Calculated properties

formula  space group  system  functional  result
TiPdGe  P$\bar{6}$2m, no. 189  (10$\bar{1}$0)-oriented surface, 15.1 Å film  DFT-PBE  density of states within about 0.2 eV of the Fermi energy 0.722 states/eV per atom
CoNiCu  Imm2  -  revPBE  density of states within about 0.2 eV of the Fermi energy 1.135 states/eV per atom; ⟨v$_F$⟩ 2.418 10⁵ m/s; spin polarization ratio near the Fermi energy -72.96 %; highest spin magnetic moment among all atomic sites 1.733 μ_B